[r²SCAN] Ca2ScAlO5 (space group Cc, no. 9): bulk modulus = 128 GPa
[DD-r2SCANH with spin-orbit coupling] Zn2P2Se6 (space group R-3): bandgap difference (lowest direct − fundamental, DD-r2SCANH) = 0.18 eV
[r2SCAN with spin-orbit coupling in second variation] TaCo2RhH (space group P4/mmm, no. 123): r2SCAN m_orb at the site with the largest local moment = 0.026 Bohr magnetons
[r2SCAN+rVV10] BaLa2Se4 (space group I-42d): mass density = 6.13 g/cm³, E_compound − E_competing phases = -11 meV atom⁻¹, E_coh = 5.45 eV per atom